formula; symmetry; method; remark; mixing energy relative to ScIr3B2 and ScCo3B2 in the P6/mmm structure [meV/atom]
Sc2Co3Ir3B4; Cmmm, #65; GAM; doubtful: the cell and its end members may not have kept one structure; 39.55